a single W adatom on two layers of pseudomorphic Pt on Ir(111) by r²SCAN+rVV10 (remark: the added element's arrangement is assumed) → distance to the nearest Pt atom (at the easiest hop's saddle) 2.32 Å, height above the clean surface's outermost atom (at the easiest hop's saddle) 1.68 Å, Bader charge (at the easiest hop's saddle) 1.07 e, magnitude of its Hirshfeld spin moment (at the easiest hop's saddle) 0.65 μB
single Sn adatom at a close-packed step of Pt(100) by r²SCAN+rVV10 (remark: the program warned about an electronic state) → distance to the nearest Pt atom (at the step's foot) 2.70 Å, Bader charge (at the step's foot) 0.86 e, magnitude of its Hirshfeld spin moment (at the step's foot) 0.00 μB